Calculated properties

- Cs₂CrF₆ [Fm3̄m, #225], (110) facet, 9.4 Å film: N12-SX CBM depth below vacuum 5.4 eV